With rVV10, we obtain for TaWS3Se (P3m1) a formation energy of -0.91 eV per atom.
Calculations on W3MoN4 (Fmm2) with GGA-PBEsol yield a formation energy of -0.36 eV per atom.
Calculations on Nb3Si5C8 (No. 156) with vdW-DF2 (remark: doubtful: it includes the strain energy of another functional's geometry) yield a formation energy of 0.00 eV per atom.
With r²SCAN+rVV10, we obtain for PbSrNBr (No. 160) a formation energy of -1.07 eV per atom.
With HSE, we obtain for PbPd6Bi (No. 123) (remark: doubtful: it includes the strain energy of another functional's geometry) a formation energy of -0.46 eV per atom.
Calculations on CaSO4 (I41/a) with SevenNet-l3i5 (machine-learned potential) yield a formation energy of -2.14 eV per atom. Experiment gives CaSO4 (anhydrite, Cmcm) a formation enthalpy of -1434.5 kJ/mol (298 K).
With r²SCAN, we obtain for PtBiS (P213) a formation energy of -0.37 eV per atom.
With HSE, we obtain for SnTaNbTe6 (Cm) (remark: doubtful: it includes the strain energy of another functional's geometry) a formation energy of -0.36 eV per atom.
With OFR2, we obtain for HfNiSi3 (P2/m) (remark: doubtful: it includes the strain energy of another functional's geometry) a formation energy of -0.53 eV per atom.
Calculations on Ni2AgCu3Al2 (No. 160) with LAK (remark: doubtful: it includes the strain energy of another functional's geometry) yield a formation energy of -0.10 eV per atom.
With LDA, we obtain for C9H8BrNO (P-1) (remark: doubtful: it includes the strain energy of another functional's geometry) a formation energy of -0.13 eV per atom.
Calculations on CaW2O6 (No. 162) with MS2 (remark: doubtful: it includes the strain energy of another functional's geometry) yield a formation energy of -2.28 eV per atom.
With HSE, we obtain for MgMnCo2 (No. 166) (remark: doubtful) a formation energy of 0.00 eV per atom.
With GGA-PBEsol, we obtain for Cd5NiO6 (No. 157) a formation energy of -0.90 eV per atom.
With GGA-PBEsol, we obtain for InGa5BAs7 (No. 160) a formation energy of -0.14 eV per atom.
Calculations on RuCo2Ni2Si10 (No. 160) with r²SCAN yield a formation energy of -0.39 eV per atom.
Calculations on LiTiRhSn (No. 216) with optPBE-vdW yield a formation energy of -0.65 eV per atom.
With optB88-vdW, we obtain for CdAlBr5 (No. 71) a formation energy of -1.13 eV per atom.
Calculations on NbMoN2 (No. 187) with r²SCAN+D3(BJ) yield a formation energy of -0.90 eV per atom.
With rVV10, we obtain for C38H52N2Se2 (No. 2) a formation energy of -0.14 eV per atom.
Calculations on ordered LaMg2.5Zn1.5 (No. 5) with GGA-PBEsol yield a formation energy of -0.05 eV per atom.
Calculations on Ca2CdCuO4 (No. 65) with TM (remark: doubtful: it includes the strain energy of another functional's geometry) yield a formation energy of -1.83 eV per atom.
With SevenNet-l3i5 (machine-learned potential), we obtain for ordered Cs1.5Rb0.5Se (No. 115) a formation energy of -1.08 eV per atom.
Calculations on Ti4TaCrB4 (No. 156) with r²SCAN (remark: doubtful) yield a formation energy of -0.18 eV per atom.